DFT results

* Li3Mg4Ga (R-3m): r2SCAN+rVV10 plasma frequency along a 5.76 eV, plasma frequency along b 5.76 eV, plasma frequency along c 5.52 eV, highest plasma frequency of any direction 5.76 eV
* monoclinic Y₂MoO₆: Boltzmann equation in the hybrid HSE06 share of the lattice thermal conductivity that is tunnelling between modes at 300 K by the Boltzmann equation in HSE06 23.53 %, ratio of the best direction's lattice thermal conductivity to the worst's at 300 K by the Boltzmann equation in HSE06 1.39, lattice thermal conductivity in its worst direction at 300 K by the Boltzmann equation in HSE06 2.34 W/(m K), mean width of the phonons, as a share of their frequency, at 300 K by the Boltzmann equation in HSE06 2.55 %, mean lattice thermal conductivity in HSE06 at 300 K 2.71 W/(m K)
* antipovite (Cu₅O₂(PO₄)₂): r2SCAN+U largest atomic moment 0.70 μB, magnetisation 0.00 T, lead of parallel spins over the best other order -15.8 meV per magnetic atom
* rhombohedral Ag1 Dy1 O2 (R-3m): r2SCAN lattice thermal conductivity in its best direction at 300 K by the Boltzmann equation in r2SCAN 13.08 W/(m K)
* monoclinic Ba2 Fe1 O5 Y1 (P2₁/c): r2SCAN+U largest atomic moment 3.72 μB, magnetisation 0.00 T, lead of parallel spins over the best other order -3 meV per magnetic atom
* orthorhombic Ge2 Zr1 (Cmcm): phonons alone in r2SCAN, at 300 K mean free path of electrons at 300 K in r2SCAN, with any correction for spin-orbit coupling 10.4 nm, phonon-limited resistivity at 300 K 26.77 μΩ cm; vs experimental value: resistivity 410 μΩ cm (298 K)
* BiSb3Se6 (P21/m): perturbation theory (r2SCAN) electronic permittivity, as AMSET was given it 15.7
* eta-AuSn₄ (Ccce), (111) facet: r2SCAN work function 4.22 eV
* rhombohedral Sb1 Sc2 Sn1 (R-3m): r2SCAN volume 25.5 Å³/atom
* rhombohedral Al1 Fe2 Ho1 (R-3m): r2SCAN (remark: 4f moments left out) net moment 0.00 μB/atom
* trigonal Cd3 Nb6 O11 (P-3m1): HSE06 computed least direct gap 1.55 eV
* tetragonal Ge1 Sb1 Ti1 (P4/nmm): r2SCAN density 7.12 g/cm³, energy above competing phases 0 meV/atom, cohesive energy 4.13 eV/atom, states at Fermi level 0.41 per eV per atom
* CdC2O4 (P21/c): r2SCAN shear modulus 27 GPa, Young's modulus 70 GPa
* tetragonal Bi1 Ca5 Ge2 (I4/mcm): r2SCAN shear modulus 32 GPa, Young's modulus 77 GPa
* rhombohedral Al3 O6 V1 (R3): HSE06, on the structure from r2SCAN+U electronic permittivity 3.54
* orthorhombic Ga4 O7 Ra1 (Pnma): r2SCAN bulk modulus 53 GPa